First-principles data

bare tungsten(110), reaction HfCpCl3 → Hf(C5H5)Cl2* + Cl* (HfCpCl3 = trichloro(cyclopentadienyl)hafnium) at a full inhibitor layer of acetic acid (bound by AcOH → C2H3O2* + ½ H2; 7.4 per nm²), supercell area 1.48 nm², p$_{gas}$ = 10 Pa by transition-state theory on rev-vdW-DF2//r2SCAN+rVV10 (remark: not checked against measurements; the inhibitors move aside, over an unknown barrier; with estimated vibrations) => activation energy for reaction out of the adsorbed state from the Arrhenius equation at 250 °C 2.72 eV, log10 of the surface reaction rate constant relative to the adsorbed state, k in s⁻¹, T = 250 °C -14.0, lg(k$_{rev}$/s⁻¹), T = 250 °C 4.1, lg(r$_f$ / s⁻¹) per site, reverse reaction excluded, T = 250 °C -23.8
amorphous Si$_3$N$_4$ with 4.3×10¹⁴ cm⁻² NH$_2$ and 4.3×10¹⁴ cm⁻² NH, reaction [C5H9O2]* + MoO2Cl2 → Cl* + [C5H9O2]MoO2Cl at a full inhibitor layer of pivalic acid (bound by tBuCOOH + NH2* → C5H9O2* + NH3; 3.4 per nm²), supercell area 1.16 nm², p$_{gas}$ = 10 Pa by transition-state theory on rev-vdW-DF2//r2SCAN+rVV10 (remark: not checked against measurements; a higher saddle may lie on the way; an unconfirmed saddle; its edge-sharing tetrahedra may be unusually reactive; one patch of a glass that a learned potential made; the slab has a lower form; with estimated vibrations) => activation energy for reaction out of the adsorbed state from the Arrhenius equation at 400 °C 2.33 eV, log10 of the surface reaction rate constant relative to the adsorbed state, k in s⁻¹, T = 400 °C -5.1, log10 of the fraction of impinging molecules that react at 400 °C -20.5
a-SiO$_2$ with an OH site density of 4.1 sites/nm², reaction O-H* + Ru(dmbd)(CO)3 → O-Ru(CO)3(dmbd·H)* (Ru(dmbd)(CO)3 = tricarbonyl(2,3-dimethylbutadiene)ruthenium) at a full inhibitor layer of (dimethylamino)trimethylsilane (bound by SiMe3(NMe2) + H* → SiC3H9* + C2H7N; 2.8 per nm²), less one molecule per cell,, supercell area 1.45 nm², p$_{gas}$ = 10 Pa by transition-state theory on optB88-vdW//r2SCAN+rVV10 (remark: not checked against measurements; one patch of a glass that a learned potential made; the slab has a lower form; with estimated vibrations) => activation energy for reaction out of the adsorbed state from the Arrhenius equation at 250 °C 2.12 eV, log10 of the surface reaction rate constant relative to the adsorbed state, k in s⁻¹, T = 250 °C -9.3, lg(k$_{rev}$/s⁻¹), T = 250 °C 1.5, lg(r$_f$ / s⁻¹) per site, reverse reaction excluded, T = 250 °C -16.4
bare Cu(111), reaction Ru(tmm)(CO)3 → Ru(CO)3* + tmm* (Ru(tmm)(CO)3 = tricarbonyl(trimethylenemethane)ruthenium) at a full inhibitor layer of aniline (bound by aniline → C6H6N* + ½ H2; 5.4 per nm²), 1.48 nm² cell, gas at 10 Pa by transition-state theory on r2SCAN+rVV10 (remark: not checked against measurements; a structure isn't fully relaxed; a surface atom is drawn up, over an unknown barrier; from a constrained structure, not a true saddle; its electronic state is in doubt; with estimated vibrations) => activation energy for reaction out of the adsorbed state from the Arrhenius equation at 250 °C 3.60 eV, log₁₀ of the Arrhenius prefactor for the surface reaction starting from the adsorbed state, in s⁻¹, at 250 °C 13.3, log10 of the surface reaction rate constant relative to the adsorbed state, k in s⁻¹, T = 250 °C -21.4, log10 of the fraction of impinging molecules that react at 250 °C -36.5
H-terminated Si(110) (one H per top-layer Si atom), reaction Si-H* + GeH4 → Si-GeH3* + H2, supercell area 1.25 nm², p$_{gas}$ = 10 Pa by transition-state theory on HSE06-D3(BJ)//r2SCAN+rVV10 (remark: r2SCAN+rVV10 missed its lab check on sticking probabilities) => activation energy for reaction out of the adsorbed state from the Arrhenius equation at 250 °C 2.33 eV, log10 of the surface reaction rate constant relative to the adsorbed state, k in s⁻¹, T = 250 °C -10.7, log10 of the fraction of impinging molecules that react at 250 °C -23.2
bare Ru(0001), reaction HfCp(NMe2)3 → C11H22HfN3* + H* (by C-H scission; HfCp(NMe2)3 = (cyclopentadienyl)tris(dimethylamido)hafnium) at a full inhibitor layer of bis(dimethylamino)dimethylsilane (bound by SiMe2(NMe2)2 → SiC6H17N2* + ½ H2; 1.9 per nm²), 1.57 nm² cell, gas at 10 Pa by transition-state theory on rev-vdW-DF2//r2SCAN+rVV10 (remark: not checked against measurements; an unconfirmed saddle; the inhibitors move aside, over an unknown barrier; with estimated vibrations) => activation energy for reaction out of the adsorbed state from the Arrhenius equation at 250 °C 1.01 eV, log10 of the surface reaction rate constant relative to the adsorbed state, k in s⁻¹, T = 250 °C -1.4, lg(k$_{rev}$/s⁻¹), T = 250 °C 7.0, log10 of the fraction of impinging molecules that react at 250 °C -15.2
a-HfO$_2$ with an OH site density of 6.7 sites/nm², reaction O-H* + Hf(MeCp)2Me2 → O-Hf(MeCp)2Me* + CH4 (Hf(MeCp)2Me2 = dimethylbis(methylcyclopentadienyl)hafnium) at a full inhibitor layer of bis(dimethylamino)dimethylsilane (bound by SiMe2(NMe2)2 + H* → SiC4H12N* + C2H7N; 1.7 per nm²), supercell area 1.19 nm², p$_{gas}$ = 10 Pa by transition-state theory on r2SCAN+rVV10 (remark: not checked against measurements; crowded by its periodic images; one patch of a glass that a learned potential made; with estimated vibrations) => activation energy for reaction out of the adsorbed state from the Arrhenius equation at 250 °C 1.62 eV, log₁₀ of the Arrhenius prefactor for the surface reaction starting from the adsorbed state, in s⁻¹, at 250 °C 11.3, log10 of the surface reaction rate constant relative to the adsorbed state, k in s⁻¹, T = 250 °C -4.3
a-Al$_2$O$_3$ with an OH site density of 7.2 sites/nm², reaction O-H* + MoOCl4 → O-MoOCl3* + HCl, supercell area 1.11 nm², p$_{gas}$ = 10 Pa by transition-state theory on HSE06-D3(BJ)//r2SCAN+rVV10 (remark: r2SCAN+rVV10 missed its lab check on sticking probabilities; includes a surface proton's move; one patch of a glass that a learned potential made; other bonds change too; the slab has a lower form) => activation energy for reaction out of the adsorbed state from the Arrhenius equation at 250 °C 0.23 eV, log10 of the surface reaction rate constant relative to the adsorbed state, k in s⁻¹, T = 250 °C 10.9
TiN(100) (clean surface), reaction [C4H9S]* + Ru(PhEt)(Et-chd) → [C4H9S]Ru(PhEt)* + Et-chd (Ru(PhEt)(Et-chd) = (1-ethyl-1,4-cyclohexadiene)(ethylbenzene)ruthenium) at a full inhibitor layer of butanethiol (bound by BuSH → C4H9S* + ½ H2; 5.6 per nm²), supercell area 1.78 nm², p$_{gas}$ = 10 Pa by transition-state theory on r2SCAN+rVV10 (remark: not checked against measurements; from a constrained structure, not a true saddle; its electronic state is in doubt; the reference layer relaxed to a lower form; with estimated vibrations) => activation energy for reaction out of the adsorbed state from the Arrhenius equation at 250 °C 6.41 eV, log₁₀ of the Arrhenius prefactor for the surface reaction starting from the adsorbed state, in s⁻¹, at 250 °C 13.9, log10 of the surface reaction rate constant relative to the adsorbed state, k in s⁻¹, T = 250 °C -47.9, log10 of the fraction of impinging molecules that react at 250 °C -63.1